Computed values

Formula  Symmetry  Case  Theory  Result
Mg2CoGa3  Cmcm  -  DFT (r2SCAN)  quadrupole coupling size (Co) 7.57 MHz; highest NQR line (Co) 1.55 MHz
rhombohedral Ba3Au2  R-3m  -  r2SCAN+rVV10  plasma frequency 1.72 eV; rms Fermi velocity 3.45 ×10⁵ m/s; resistivity times mean free path 63.2 ×10⁻¹⁶ Ω m²; lowest plasma frequency 1.40 eV; highest plasma frequency 2.22 eV; resistivity times mean free path along best axis 42.9 ×10⁻¹⁶ Ω m²
trigonal HfSnBr6  P-31c  tin-119 Mössbauer spectra  r2SCAN+rVV10  isomer shift against CaSnO3 or SnO2 (Sn) 4.15 mm/s; quadrupole splitting (Sn) -0.11 mm/s; field gradient Vzz (Sn) 1.27 ×10²¹ V/m²; field gradient's asymmetry (Sn) 0.00
monoclinic Cs2K2RuO4  C2/m  -  DFT (r2SCAN)  volume 21.5 Å³/atom
monoclinic C10H8N4O14SYb2  C2/c  -  r2SCAN+rVV10  mean Bader basin volume (Yb) 11.7 Å³; mean Bader basin volume (C) 7.5 Å³; mean Bader basin volume (O) 15.6 Å³; mean Bader basin volume (N) 13.8 Å³; mean Bader basin volume (H) 2.9 Å³; mean Bader basin volume (S) 3.5 Å³
monoclinic Li2DyTmSe4  P2/m  -  DFT (r2SCAN)  mean Bader charge (Li) 0.91 e; mean Bader charge (Dy) 1.88 e; mean Bader charge (Tm) 1.91 e; mean Bader charge (Se) -1.40 e
tetragonal Nd2Ni2In  P4/mbm  -  DFT (r2SCAN)  resistivity times mean free path along worst axis 18.6 ×10⁻¹⁶ Ω m²
monoclinic Ca2NiGa3  Cm  -  DFT (r2SCAN)  plasma frequency 3.80 eV; rms Fermi velocity 5.50 ×10⁵ m/s; resistivity times mean free path 20.2 ×10⁻¹⁶ Ω m²; lowest plasma frequency 2.75 eV; highest plasma frequency 4.32 eV; resistivity times mean free path along best axis 15.1 ×10⁻¹⁶ Ω m²
C4H20Cl4CoN2O4  P-1  -  r2SCAN+U+rVV10  energy above hull 79 meV/atom; density 1.78 g/cm³
hexagonal Rb4Na2BiSb  P-6m2  -  r2SCAN+rVV10  formation energy -0.53 eV/atom
monoclinic Tl3Y2AcSe6  C2/m  -  r2SCAN+rVV10  mean Bader basin volume (Tl) 31.5 Å³; mean Bader basin volume (Y) 15.5 Å³; mean Bader basin volume (Ac) 25.3 Å³; mean Bader basin volume (Se) 35.4 Å³
tetragonal Ag3Zn2Al  P4/mmm  -  DFT (r2SCAN)  quadrupole coupling size (Al) 1.38 MHz; highest NQR line (Al) 0.414 MHz
tetragonal BaMg2InSi  I4mm  -  DFT (r2SCAN)  nearest neighbours (In–Si) 2.72 Å; nearest neighbours (Mg–Si) 2.81 Å; nearest neighbours (Ba–Si) 3.58 Å
tetragonal Mg2Rh5B2As  P4/mbm  -  DFT (r2SCAN)  mean interband ε2 from 800 to 2500 nm 31
trigonal Rb3Pb2NiF9  P-3m1  -  hybrid DFT (HSE06)  calculated least direct gap 5.34 eV; calculated band gap with spin-orbit coupling 4.40 eV
tetragonal Zr3Ni12Ga  P4/mmm  -  DFT (r2SCAN)  nearest neighbours (Ni–Ga) 2.48 Å; nearest neighbours (Ni–Ni) 2.48 Å; nearest neighbours (Zr–Ni) 2.60 Å
orthorhombic PtCuAg2  Pmm2  -  DFT (r2SCAN)  interband ε2 (0.5 eV) 42; interband ε2 (0.75 eV) 37; interband ε2 (1 eV) 28; interband ε2 (1.25 eV) 22; interband ε2 (1.5 eV) 18; interband ε2 (2 eV) 17
V6WCr5  Cmmm  -  DFT (r2SCAN)  net magnetic moment 0.24 μB/atom
cubic Sr2AuSb  Fm-3m  -  r2SCAN+rVV10  bulk over shear modulus 1.67; longitudinal sound speed 3.36 km/s; transverse sound speed 1.94 km/s; mean sound speed 2.16 km/s; Debye temperature 206 K; minimum lattice thermal conductivity 0.42 W/(m K)
monoclinic C14H14Br2NbO4  C2/c  -  r2SCAN+rVV10  mean Bader charge (Nb) 1.83 e; mean Bader charge (H) 0.11 e; mean Bader charge (C) 0.18 e; mean Bader charge (O) -1.19 e; mean Bader charge (Br) -0.59 e
tetragonal La2Ir3PtSb4  P-4m2  -  DFT (r2SCAN)  volume 22.2 Å³/atom
orthorhombic TaPdB  Cmcm  -  DFT (r2SCAN)  electrons per atom (filled shells, Ta 5d) 3.8; band centre from the Fermi level (filled shells, Ta 5d) -3.59 eV; electrons per atom (filled shells, Pd 4d) 9.2; band centre from the Fermi level (filled shells, Pd 4d) -3.61 eV; electrons per atom (filled shells, B 2p) 2.6; band centre from the Fermi level (filled shells, B 2p) -5.23 eV
monoclinic C12H12FeN10O2  P21/c  -  r2SCAN + SOC  valence spin splitting 0.00 meV; valence spin splitting coefficient α 0.00 eV Å; conduction spin splitting 0.00 meV; conduction spin splitting coefficient α 0.00 eV Å
triclinic SrCo2SbF8  P-1  -  r2SCAN+U  site moments (Co) 2.25 μB
C12H10Cl2HgN2  P-1  -  r2SCAN+rVV10  hole mass (at 6° from [011]) 1.2 m_e; hole mass (at 8° from the normal to the bc plane) 11 m_e
monoclinic LiFeGe2O6  C2/c  -  r2SCAN+U  electrons per atom (filled shells, Fe 3d) 5.6; band centre from the valence band top (filled shells, Fe 3d) -5.39 eV; electrons per atom (filled shells, Ge 4s) 0.5; band centre from the valence band top (filled shells, Ge 4s) -7.52 eV; electrons per atom (filled shells, Ge 4p) 1.0; band centre from the valence band top (filled shells, Ge 4p) -4.36 eV
monoclinic Mg2Ag5Ga5  C2/m  -  DFT (r2SCAN)  interband ε2 (0.5 eV) 148; interband ε2 (0.75 eV) 86; interband ε2 (1 eV) 49; interband ε2 (1.25 eV) 33; interband ε2 (1.5 eV) 25; interband ε2 (2 eV) 19
triclinic In4Sn3O12  P1  -  DFT (r2SCAN)  distance to the next valence band 0.01 eV
triclinic C26H34N8NiO6S2  P-1  -  r2SCAN+rVV10  mean electron effective mass 38.00 m_e
orthorhombic ZnIn2GaSn2  Ibam  -  DFT (r2SCAN)  states at the Fermi level per eV per atom of its element (Sn 5p) 0.45
rhombohedral Y4AgZnAl2  R-3m  -  DFT (r2SCAN)  states at the Fermi level per eV per atom of its element (Y 4d) 1.16; states at the Fermi level per eV per atom of its element (Ag 4d) 0.14; states at the Fermi level per eV per atom of its element (Zn 3d) 0.013; states at the Fermi level per eV per atom of its element (Al 3p) 0.18
hexagonal Zr4SiC2P  P-6m2  -  DFT (r2SCAN)  permittivity at 633 nm (ε1) -3.2; permittivity at 633 nm (ε2) 19